At the HSE06-D3(BJ)//r2SCAN+rVV10 level, the reaction Zr(C2H5)4* → Zr vacancy + Zr(C2H5)4(g) at a top Zr atom (originally bonded to 6 F; already out on the surface, 6.4 Å from its lattice site) on fluorinated monoclinic ZrO2(-111), with 18.0 F per nm² (in a rebuilt form of the surface, 1.33 nm² cell) (remark: not checked against measurements; includes a rearrangement of the surface; the surface has many rebuilt forms, and lower ones may exist; the surface is metastable, as it has a lower form) shows an E_des(etch product) of 2.32 eV.